compound	symmetry	case	functional	remark	result
Ba2AlGa3Se8	Pm	-	HSE06 hybrid DFT	doubtful: it includes the strain energy of another functional's geometry	energy of mixing ΔE_mix (reference states: BaGa2Se4 and BaAl2Se4, both in space group Cccm) 0.624 meV/atom
SnGeS2Se2	P21/m	-	rev-vdW-DF2	doubtful: it includes the strain energy of another functional's geometry	ΔH_f -0.26 eV/atom
AuAg2	I4/mmm, No. 139	Pt substituting for Ag (Pt_Ag), 1/18 substitution	PET-OMat-S (machine-learned potential)	-	substitution energy E_sub 0.05 eV
W2NiB2	Immm	(010) surface, 6.8 Å film	r2SCAN meta-GGA	doubtful	near-Fermi-level density of states (DOS, window half-width ≈ 0.2 eV) 0.307 states/eV per atom
Mg5RhAg	P4/mmm, No. 123	Ru substituting for Rh (Ru_Rh), 1/4 substitution	optB86b-vdW	-	near-Fermi-level density of states (DOS, window half-width ≈ 0.4 eV) 0.408 states/eV per atom
ordered SrMg0.8Zn0.2	P4/mmm, No. 123	Hg substituting for Zn (Hg_Zn), 1/4 substitution	optPBE-vdW	doubtful: it includes the strain energy of another functional's geometry	substitution energy E_sub -0.60 eV
TaVO5	P4/n	-	HSE06 hybrid DFT	-	threshold energy for strong absorption (10 per micrometer) 4.615 eV; power reflection coefficient at 589 nm 13.84 %; refractive index at 589 nm 2.185; imaginary refractive index (589 nm) 0.000; refractive index at 193 nm 2.480; imaginary refractive index (193 nm) 1.397
VPd6Cu5	C2/m	-	HSE06 hybrid DFT	doubtful: it relaxed to a cell whose proportions differ from the given one's by over 8%	near-Fermi-level density of states (DOS, window half-width ≈ 0.4 eV) 0.371 states/eV per atom
Mn2CoPd8	C2/m, No. 12	-	MACE-MPA-0 (machine-learned potential)	-	modulus of rigidity (Hill average) 53.36 GPa; Hill-averaged Young's modulus 142.8 GPa; highest phonon frequency at q = 0 for the cell used in the calculation 202.8 1/cm; ν_VRH 0.338; polycrystalline longitudinal elastic wave velocity v_l 4.604 km s⁻¹; polycrystalline transverse sound velocity 2.278 km s⁻¹
ZrTaSi	P4/nmm, No. 129	-	r2SCAN meta-GGA	-	near-Fermi-level density of states (DOS, window half-width ≈ 0.4 eV) 0.408 states/eV per atom
Pb2CdSTe2	P-3m1, No. 164	(10-10) slab, 11.3 Å thick film	HISS+SOC	-	E_vac − E_VBM 5.16 eV
Pd5In6	C2/m, No. 12	Au substituting for Pd (Au_Pd) (site 3 of 3), 1/15 substitution	SG4	doubtful: it includes the strain energy of another functional's geometry	substitution energy E_sub 0.92 eV